At the r²SCAN level, Sn₂CaO₄ in Imma, no. 74 shows a first-step weight loss due to O₂ release of 4.7 %.
At the r2SCAN+D4 level, S₆O₁₈ in R-3, no. 148 (species: O2, start: crystal) shows a first-step weight loss due to O₂ release of 20.0 %.